bare Ru(0001), reaction [C6H5N]H* + Ru(dmpd)2 → [C6H5N]Ru(dmpd)* + Hdmpd (Ru(dmpd)2 = bis(2,4-dimethylpentadienyl)ruthenium) at a full inhibitor layer of aniline (bound by aniline → C6H6N* + ½ H2; 1.9 per nm²), 1.57 nm² cell, gas at 10 Pa / transition-state theory on rev-vdW-DF2//r2SCAN+rVV10 (remark: not checked against measurements; a spectator ligand has slipped on or left its metal; with estimated vibrations) / log10 of the net turnover frequency in s⁻¹ at 150 °C, neglecting competing reactions: -17.3 / log10 of the net turnover frequency in s⁻¹ at 250 °C, neglecting competing reactions: -14.5 / log10 of the net turnover frequency in s⁻¹ at 350 °C, neglecting competing reactions: -12.6
a free-standing (101) film of 8 cation layers cut from polar orthorhombic (Pca21) Hf0.5Zr0.5O2, polar axis c, Hf and Zr in alternate planes, 1×2 cell, with 3 × (OH⁻ added on the positive face and H⁺ added on the negative face) per 74 Å² cell / r2SCAN on r2SCAN+rVV10 geometries (remark: not checked against measurements; includes the effect of the field from its faces' net charge) / surface excess energy per unit area relative to the parent crystal and gaseous H2O at 0 K, averaged over both sides: 1.154 J/m² / energy above the monoclinic bulk (space group P21/c), with H2O referenced to the free molecule at 0 K: 386.0 meV per cation / reaction energy relative to the bare film per pair of charges added to the surfaces, with uptake of H2O (negative if favorable): -2.441 eV
gaseous Ni(CO)(PMe3), name: carbonyl(trimethylphosphine)nickel / r2SCAN-D4//ωB97X-D3(BJ) (remark: not checked against measurements; the double hybrid and the other functionals disagree) / vertical IP: 6.72 eV / adiabatic ionisation energy: 6.64 eV
bare CoSi2(111), ending in a Si-Co-Si trilayer, Cl atom (in Cl5Si2; bonded to Si; one of 5 alike) of reacted Si2Cl6 (split into Cl5Si2 (on Co) and Cl (on Co and Si)), coverage 0.91 per nm² / r2SCAN ΔSCF on r2SCAN+rVV10 geometries (remark: its lab check passed, but had no case like this; other products may be lower; a charge-transfer final state, so the main line may lie higher) / Cl 2p3/2 BE (vs. EF, one-point calibration to experiment): 199.08 eV
cubic scandium oxide, nitrogen-vacancy pair (N_O–Vac_Sc), charge +2, C1 symmetry, local vibrational mode: the highest of 3 / HSE06 at r2SCAN's lattice (remark: its lab check passed, but had no case like this) / ω_harm: 1423 cm-1
β-Si3N4(0001) with 6.0 OH and 6.0 NH per nm², carrying the product of O-H* + MoCl5 → O-MoCl4* + HCl, H2 adsorbed, simulation cell cross-section 1.50 nm² / HSE06-D3(BJ)//r2SCAN+rVV10 (remark: not checked against measurements; the precursor's own reaction is doubtful; the slab has a lower form) / energy of molecular adsorption, with negative values meaning bound: -0.05 eV
gaseous MoCl5(NHtBu) / PBE0-D3(BJ) / shortest Mo-Cl bond length (center to ligand): 2.276 Å / longest Mo-Cl bond length, centre to ligand: 2.341 Å / distance from the central Mo to the ligand N atom: 1.916 Å / q_IAO of the central Mo: 1.32 e / Bader charge of the central Mo atom: 2.33 e
SiClI3_ad → SiI3_ad + Cl_ad on δ-Ni2Si (100) (Ni-terminated, axes b < a < c) / r2SCAN+rVV10//rev-vdW-DF2 (remark: the same calculation in rev-vdW-DF2 missed its lab check; DFT didn't follow the whole path) / intrinsic activation energy of the surface step, from the adsorbed reactant: 0.12 eV / energy of the activated complex relative to the reactant in the gas phase: -1.95 eV